Simulation summary

## pristine β-Si₃N₄(0001), F atom (bonded to C; one of 2 alike) of intact adsorbed CHF3, surface coverage 0.67 nm⁻²
r²SCAN on r²SCAN+rVV10 geometries results
remark: the surface is metastable, as it has a lower form; at best metastable, as a reacted form is lower
Q_Bader of F (ground state): -0.66 e

## monoclinic HfO₂(1̄11) fluorinated to 18.3 F atoms/nm², surface F atom (bonded to Hf, and to Ti of the adsorbate; level with the adsorbate-free surface's top heavy atom; one of 2 alike) beside intact adsorbed TiCl4, surface coverage 0.76 nm⁻²
r²SCAN on r²SCAN+rVV10 geometries results
remark: the surface is metastable, as it has a lower form; partly dissociated, with a bond stretched by over 18%; a bond of the surface opens
Q_Bader of F (ground state): -0.72 e
Bader charge on F in the core-hole state, including the charge of the hole: -0.01 e
difference between the highest and lowest initial-state F 1s shifts of like atoms: 0.17 eV

## AlN(101̄0) with coadsorbed OH and H, one on each first-layer Al and N atom, respectively, F atom (bonded to W, and to Al of the surface; accepting an H bond from N) of intact adsorbed WF6, surface coverage 1.08 nm⁻²
r²SCAN on r²SCAN+rVV10 geometries results
remark: the surface is metastable, as it has a lower form; partly dissociated, with a bond stretched by over 18%; at best metastable, as a reacted form is lower; a bond of the surface opens
Q_Bader of F (ground state): -0.82 e
Bader charge on F in the core-hole state, including the charge of the hole: -0.07 e
extra electrons in the adsorbate's Bader volumes with the core hole relative to the ground state (overestimate of charge transfer): 0.11